Calculated properties

Task: estimate the r2SCAN-L result for La2Se5Sn in Pbam.
Answer: computed band gap Eg 0.00 eV
Experimentally, La2Se5Sn (phase not stated) has an optical gap of 1.65 eV.

Task: estimate the mBEEF result for Pd3PtTi4 in Fmm2.
Answer: computed band gap Eg 0.00 eV

Task: estimate the r2SCAN result for CoMoNi2Si5 (100) in I-4m2 (5.6 Å film).
Answer: computed band gap Eg 0.00 eV

Task: estimate the HSE06 result for Ca3In3Sn2 (010) in Cmcm (11.6 Å film).
Answer: computed band gap Eg 0.00 eV

Q: What does HISS give for Ti5Ru4Cu in P4/m?
A: The computed band gap Eg is 0.00 eV.

Task: estimate the HSEsol+SOC result for CsO4OsRb (100) in I-4 (6.6 Å film).
Answer: computed band gap Eg 2.51 eV

Q: What does PBEsol give for pyrite-type O2Pb in Pa-3?
A: The computed band gap Eg is 0.00 eV.
In experiments on O2Pb (β, P42/mnm), the optical gap is 1.7 eV.

Task: estimate the PBEsol+SOC result for InMg2Pt2Zn in P-4m2.
Answer: computed band gap Eg 0.00 eV

Q: What does LDA give for Ru2SiW in P4/mmm?
A: The computed band gap Eg is 0.00 eV.

Task: estimate the HISS+SOC result for BrHK2O (100) in P21/m (12.6 Å film).
Answer: computed band gap Eg 5.40 eV

Q: What does r2SCAN give for HfSi2TaWZr in Pmn21?
A: The computed band gap Eg is 0.00 eV.

Q: What does HSE06 give for MgPd4Sc2Sn (11-20) in R-3m (4.6 Å film)?
A: The computed band gap Eg is 0.00 eV.

Q: What does HSE06 give for the (100) surface of BaMgS2 in Pnma (14.3 Å film)?
A: The computed band gap Eg is 2.07 eV.

Q: What does PBEsol give for the (010) surface of TiPd in P21/m (11.3 Å film)?
A: The computed band gap Eg is 0.00 eV.

Q: What does r2SCAN+D3(BJ) give for a sheet of Ti2Sn3Se10 in C2/m (2 layers)?
A: The computed band gap Eg is 0.00 eV.

Task: estimate the rev-vdW-DF2 result for I2SiY2 in R-3m.
Answer: computed band gap Eg 0.00 eV